DFT results

compound & space group & case & expt. & functional & remark & result \\
\hline
In2Sn & - & (001) film, about 7 Å thick ({110} on the underlying tetragonal axes), with Cd for the outermost In & - & DFT (PBEsol) & - & density of states within about 0.2 eV of the Fermi level 0.532 states/eV per atom \\
3R-NbS2 & R3m & sheet, 1 layer & - & rev-vdW-DF2 & - & density of states within about 0.2 eV of the Fermi level 0.886 states/eV per atom \\
orthorhombic Se4 Sn1 Ti1 & Pmn2$_1$ & freestanding sheet, 1 layer & - & optB88-vdW & - & density of states within about 0.2 eV of the Fermi level 0.253 states/eV per atom \\
(110) cubic Be1 Co1 surface & Pm-3m & 9.2 Å film & - & DFT (PBEsol) & - & density of states within about 0.2 eV of the Fermi level 1.080 states/eV per atom; spin polarisation near the Fermi level -52.70 %; largest spin moment on one atom 0.894 μB \\
(010) monoclinic Ir1 Si2 Ti1 surface & P2$_1$/m & 8.0 Å film & - & DFT (PBE) & - & density of states within about 0.2 eV of the Fermi level 0.621 states/eV per atom \\
(010) monoclinic Si4 Ta1 Ti1 surface & P2$_1$/m & 3.6 Å film & - & RPBE & - & density of states within about 0.2 eV of the Fermi level 0.556 states/eV per atom \\
tetragonal As1 Mn2 & P4/nmm & - & ordered moment = 3.7 μB (Cu2Sb (C38) type, for Mn, 298 K, A site, neutron diffraction) & WC & - & density of states within about 0.2 eV of the Fermi level 0.524 states/eV per atom; spin polarisation near the Fermi level -42.99 %; largest spin moment on one atom 3.036 μB \\
(100) orthorhombic ordered NiGe$_{0.5}$Si$_{0.5}$ surface & Pmn2$_1$ & 6.7 Å film & - & DFT (PBEsol) & - & density of states within about 0.2 eV of the Fermi level 0.424 states/eV per atom \\
(010) orthorhombic Al2 Ti1 surface & Cmmm & 6.0 Å film & - & DFT (PBE) & - & density of states within about 0.2 eV of the Fermi level 0.413 states/eV per atom \\
(010) monoclinic Ge1 Ni1 Pd1 Si1 surface & P2$_1$/m & 5.2 Å film & - & DFT (PBE) & - & density of states within about 0.2 eV of the Fermi level 0.396 states/eV per atom \\
tetragonal Cu1 Ni2 & I4/mmm & - & - & DFT (PBE) & - & density of states within about 0.2 eV of the Fermi level 1.365 states/eV per atom; mean Fermi velocity 2.305 10⁵ m/s; spin polarisation near the Fermi level -70.45 %; largest spin moment on one atom 0.472 μB \\
(100) orthorhombic Ge1 Ni1 Pd1 surface & Pmn2$_1$ & 5.9 Å film & - & DFT (PBEsol) & - & density of states within about 0.2 eV of the Fermi level 0.628 states/eV per atom \\
B2 TiRu & Pm-3m & - & - & DFT-LDA & - & density of states within about 0.2 eV of the Fermi level 0.272 states/eV per atom; mean Fermi velocity 6.624 10⁵ m/s \\
(100) orthorhombic Ir1 O4 V1 surface & Cmmm & 9.4 Å film & - & RPBE & - & density of states within about 0.2 eV of the Fermi level 0.694 states/eV per atom \\
(110) bcc Fe surface & Im-3m & 17.7 Å film & - & DFT (PBEsol) & - & density of states within about 0.2 eV of the Fermi level 1.030 states/eV per atom; spin polarisation near the Fermi level 30.68 %; largest spin moment on one atom 2.430 μB \\
Cr & - & slab cut parallel to the (001) plane, about 10 Å thick & - & DFT (PBEsol) & doubtful & density of states within about 0.2 eV of the Fermi level 1.243 states/eV per atom \\
fluorite-type CoSi$_2$ & Fm-3m & - & - & RPBE & - & density of states within about 0.2 eV of the Fermi level 0.342 states/eV per atom; mean Fermi velocity 7.450 10⁵ m/s \\
PtNiGeSi & P21/m & (010) surface, 7.1 Å film & - & DFT (PBEsol) & - & density of states within about 0.2 eV of the Fermi level 0.516 states/eV per atom \\
Y2AlSi2 & Immm & (100) surface, 6.1 Å film & - & PW91 & doubtful & density of states within about 0.2 eV of the Fermi level 0.698 states/eV per atom \\
(0001) trigonal Co2 Fe1 surface & P-3m1 & 12.3 Å film & - & PW91 & - & density of states within about 0.2 eV of the Fermi level 1.276 states/eV per atom; spin polarisation near the Fermi level -71.84 %; largest spin moment on one atom 2.512 μB \\
trigonal C3 Hf1 Ta2 & P-3m1 & - & - & r2SCAN meta-GGA & - & density of states within about 0.2 eV of the Fermi level 0.252 states/eV per atom \\
(001) monoclinic P4 Ta1 surface & C2/c & 8.3 Å film & - & DFT (PBEsol) & - & density of states within about 0.2 eV of the Fermi level 0.438 states/eV per atom \\
(11-20) rhombohedral Au1 In4 Ir1 surface & R-3m & 9.2 Å film & - & DFT (PBE) & - & density of states within about 0.2 eV of the Fermi level 0.557 states/eV per atom \\
(10-10) trigonal Ba2 Nb1 S6 Ti1 surface & P-3m1 & 17.3 Å film & - & DFT-LDA & - & density of states within about 0.2 eV of the Fermi level 0.109 states/eV per atom \\
rock-salt ZrC & Fm-3m & - & - & DFT (PBEsol) & - & density of states within about 0.2 eV of the Fermi level 0.156 states/eV per atom; mean Fermi velocity 5.601 10⁵ m/s \\
Fe3Si & Fm-3m & (110) surface, 4.0 Å film & - & DFT-LDA & - & density of states within about 0.2 eV of the Fermi level 1.063 states/eV per atom; spin polarisation near the Fermi level -55.11 %; largest spin moment on one atom 2.909 μB \\
marcasite FeTe2 & Pnnm & (010) surface, 9.2 Å film & - & DFT (PBEsol) & - & density of states within about 0.2 eV of the Fermi level 0.975 states/eV per atom; spin polarisation near the Fermi level -43.54 %; largest spin moment on one atom 1.405 μB \\
cubic Ca1 Hf1 Ir1 Zn1 & F-43m & - & - & DFT (PBEsol) & - & density of states within about 0.2 eV of the Fermi level 0.552 states/eV per atom; mean Fermi velocity 5.489 10⁵ m/s \\
tetragonal C1 N1 Ti4 & I-4m2 & - & - & DFT (PBEsol) & - & density of states within about 0.2 eV of the Fermi level 0.525 states/eV per atom \\
(001) monoclinic Bi1 Ga1 Ru2 surface & P2$_1$ & 10.1 Å film & - & DFT (PBEsol) & - & density of states within about 0.2 eV of the Fermi level 1.044 states/eV per atom \\
TaNbAsP & Imm2 & (010) surface, 6.8 Å film & - & DFT (PBEsol) & doubtful & density of states within about 0.2 eV of the Fermi level 0.470 states/eV per atom \\
Zn1 Zr2 & - & slab cut parallel to the (100) plane, about 8 Å thick, with Au for the outermost Zn & - & WC & - & density of states within about 0.2 eV of the Fermi level 1.162 states/eV per atom \\